{"compound": "WMo2CrC4", "space_group": "Pmm2, No. 25", "system": "Pmm2 chemical order, 22% hetero-pairs", "method": "LDA", "remark": "doubtful: it includes the strain energy of another functional's geometry", "E − E(Pmm2 order, 44% unlike pairs) [meV atom⁻¹]": 0.052}